According to r²SCAN+rVV10, the reaction Hf(NMe2)4 → Hf(NMe2)3* + NMe2* (Hf(NMe2)4 = tetrakis(dimethylamido)hafnium) at a full inhibitor layer of ethanol (bound by EtOH → C2H5O* + ½ H2; 5.4 per nm²), less one molecule per cell, on bare Co(0001) (1.47 nm² cell) (remark: not checked against measurements; an unconfirmed saddle; the reference layer relaxed to a lower form) has a transition-state energy (relative to the separated reactants) of 1.44 eV and an activation barrier (from the adsorbed state) of 2.10 eV. According to ωB97M-V/SMD//B3LYP-D4, the first intermediate in the aqueous cleavage of the Si-N bond of Si(NH2)3-N(SiH3)2 (a cluster model of silicon nitride) by acetic acid (3 further explicit waters, etchant at 1 mol/L, associative path; at this point: adduct) has a Si-N Wiberg bond order (bond to the leaving group) of 0.66, an intrinsic atomic orbital charge on the central Si of 1.70 e, an intrinsic atomic orbital charge on the leaving N of -1.34 e and a Si-O Wiberg bond order (new bond) of 0.46. At the transition-state theory on rev-vdW-DF2//r²SCAN+rVV10 level, aniline adsorbed on a-InGaZnO₄ with a surface OH coverage of 6.9 per nm² (lateral cell area 1.16 nm², under 10 Pa of gas) (remark: not checked against measurements; one patch of a glass that a learned potential made; the slab has a lower form) shows a log10 of the equilibrium fractional coverage by the intact molecule, ignoring reactions (250 °C) of -5.8. According to DD-PBE0, interstitial O in amorphous In-Ga-Zn oxide (In:Ga:Zn = 3:1:1) (at a site where it rests at charge 0 as a peroxide ion, with O bonded to Zn at 1.96 Å, In at 2.22 Å, In at 2.26 Å, and O bonded to Ga at 2.03 Å, Zn at 2.05 Å, In at 2.59 Å) (remark: a learned potential made the glass; not checked against measurements, and a related check on crystals missed; one site in one model) has a transition level below conduction band (0/-2) of 1.20 eV and a transition level above valence band (0/-2) of 1.80 eV. According to transition-state theory on r²SCAN+rVV10, the reaction Mo(C6H6)2 → C12H11Mo* + H* (by C-H scission) at a full inhibitor layer of butanethiol (bound by BuSH → C4H9* + S* + ½ H2; 2.7 per nm²) on bare W(110) (1.48 nm² cell, gas at 10 Pa) (remark: not checked against measurements; from a constrained structure, not a true saddle; the inhibitors move aside, over an unknown barrier; the top may be a constrained point on the way into the layer; the true top may be higher; with estimated vibrations) has a Arrhenius activation energy of the reaction from the adsorbed state (250 °C) of 1.89 eV, a log10 of the prefactor of the reaction from the adsorbed state in s⁻¹ (250 °C) of 11.9, a log10 of the rate constant of the reaction from the adsorbed state in s⁻¹ (250 °C) of -6.3 and a log10 of the reverse rate constant in s⁻¹ (250 °C) of -1.6. At the RPBE ΔSCF on r²SCAN+rVV10 geometries level, a surface Ru atom (bonded to H and 9 Ru; level with the adsorbate-free surface's top heavy atom; one of 2 alike) beside the adsorbed product of the step C5H5* → C5H4* + H* (earlier: Cp is adsorbed alone) on pristine Ru(0001) (θ = 0.99 nm⁻²) (remark: its lab check passed, but had no case like this; the product may have lower forms) shows a core-level Ru 3d5/2 binding energy (from the Fermi level, calibrated to one measured line) of 279.70 eV and a core-level Ru 3d5/2 binding-energy shift (relative to the substrate's own line) of -0.29 eV. According to rev-vdW-DF2 on r²SCAN+rVV10 geometries, one H2O molecule in vitreous TiO₂ (closest guest–host pair H···O at 1.59 Å, in one cell's bottleneck centred 2.04 Å from the nearest atom of the glass without the guest) (remark: not checked against measurements; a learned potential made the glass; for the intact gas, which may also react with the glass; the gas only turns or shifts at the saddle; a lower path may be missing) has a barrier to permeation (highest point of the easiest path through the glass, relative to the free gas) of 1.57 eV and a barrier to diffusion (highest point of the easiest path through the glass, relative to the lowest site) of 1.94 eV. At the TASK on r²SCAN+rVV10 geometries level, 2H-MoTe₂ (P63/mmc) with a substitutional Re_Mo density of 5.4×10²⁰ cm⁻³ (4.17% of the Mo sublattice) (bulk layered crystal, periodic array of neutral dopants, at the undoped r2SCAN+rVV10 lattice, site symmetry mm2, no spin-orbit coupling) (remark: not checked against measurements; another form is close in energy, and other methods may prefer it) shows a shift on doping of the lowest level into which the conduction band edge splits (minority spin) of -0.019 eV, a spectral weight of the lowest level into which the conduction band edge splits (minority spin) of 79 %, a shift on doping of the second-lowest level into which the conduction band edge splits (minority spin) of 0.059 eV and a spectral weight of the second-lowest level into which the conduction band edge splits (minority spin) of 18 %. According to RPBE on r²SCAN+rVV10 geometries, a shorted capacitor of polar (Pca21) Hf0.5Zr0.5O2 (111) between Au(111) electrodes (6 cation planes thick, ordered alloy, fcc Au strained to fit the film, abrupt single-domain model, polarization counted from cubic fluorite) (remark: the same calculation in HSE06 missed its lab check; the electrode is strained by up to 7.2%; an electrode reconstructed) has an electron barrier (interface that the polarization points away from) of 2.29 eV, an electron barrier (interface that the polarization points toward) of 1.95 eV, a hole barrier (interface that the polarization points away from) of 1.86 eV and a hole barrier (interface that the polarization points toward) of 2.20 eV. According to HSE06 ΔSCF on r²SCAN geometries, an In atom (neighbours O at 2.06, 2.12, 2.17, 2.20 and 2.25 Å; nearest metal Zn at 3.04 Å; 2.66 Å from the defect) at interstitial H (charge +1; as a hydroxyl; nearest metals Zn at 2.4 Å, In at 2.7 Å, In at 2.7 Å, In at 2.7 Å and Ga at 3.4 Å) in amorphous In-Ga-Zn oxide (In:Ga:Zn = 3:1:2) (remark: not checked against measurements; a learned potential made the glass; without the cell's charged background, about 0.2 eV higher per unit of positive charge) has a core-level In 3d binding-energy shift (relative to its element's mean in the defect-free film) of -0.03 eV. According to rev-vdW-DF2, the loss of F from Al(CH₃CH(CH₂)CH₃)F* forming Al(CH₃CH(CH₂)CH₃)* and F* over Al₃Ta(110) (Al-terminated) has a Al-F distance in the transition state (breaking bond) of 2.51 Å, a magnitude of the transition state's imaginary frequency (rigid slab) of 95 cm-1, a net Bader charge on the adsorbate in the transition state of -0.57 e and a zero-point correction to the forward barrier of -0.01 eV. According to r²SCAN+rVV10//rev-vdW-DF2, C36 TaZn₂ [P6₃/mmc] (remark: not checked against measurements) has a harmonic enthalpy of formation at 298 K of -0.170 eV/atom. According to rev-vdW-DF2//r²SCAN+rVV10, the etch step *IrO + *O → IrO2(g) (the Ir is an adatom, and takes O from the terrace) on (111) surface of iridium carrying 3.9 O per nm² on the terrace (in-plane supercell area: 1.02 nm2) (remark: not checked against measurements; a higher saddle may lie on the way; the open-shell product is less sure) has an overall barrier (largest rise from any state to a later one, desorption included) of 3.63 eV. According to r2SCAN, an added hydrogen atom in amorphous Ti₃₇Al₂₇C₃₆ (in one cell, at the highest saddle of the easiest endless path, with nearby atoms Al 1.78, Ti 1.89, Ti 2.19 Å away, without zero-point energy) (remark: not checked against measurements; for H in metallic glasses such barriers are mostly above the measured ones; a learned potential made the glass) has an activation energy of permeation (per atom, from H2 gas) of 0.57 eV and an activation energy of diffusion of 0.89 eV. According to scalar-relativistic r²SCAN, an isolated pair of neutral Sc and Zn atoms (lowest electronic state found, positive if the Zn end is positive) has a dipole moment (0.5 Å apart) of -3.42 D, a dipole moment (0.6 Å apart) of -3.38 D, a dipole moment (0.7 Å apart) of -4.20 D, a dipole moment (0.8 Å apart) of -4.88 D, a dipole moment (0.9 Å apart) of -5.46 D and a dipole moment (1 Å apart) of -5.87 D. At the PBEsol ΔSCF on HSE06 geometries level, a Si atom (bonded to 1 H at 1.49 Å, 2 O at 1.62 to 1.64 Å and 1 Si at 2.48 Å; bonded to the added H; 0.1 Å into the Si from the interface) at interstitial H (charge 0; spin moment 1 μB; 0.4 Å into the Si from the interface) in a stack of Si(001) with an overlayer of Si₄O₅N₂ (remark: atoms' shifts narrowly missed their lab check; one small model of the interface; the mean of any spin-split line; the frozen core made Si's shifts 12% too large in test molecules) shows a core-level Si 2p binding-energy shift (relative to the mean line inside the Si without the defect) of 1.77 eV.